Computed values

According to PBE, WGeSi (space group I4mm) (+1.5% biaxial strain in the (001) plane, other dimensions held) has a lowest optical phonon at the zone centre (negative if imaginary) of 163.9 cm⁻¹. According to PBE, rhombohedral SrCd3O4 (space group No. 166) has a calculated smallest direct gap of 0.578 eV. At the LDA level, trigonal Au2BiGaO4 (space group No. 164) shows a calculated smallest direct gap of 1.170 eV. According to PBE, tetragonal Fe2Pt3Co3 (space group No. 115) has an energy of formation of -0.13 eV/atom.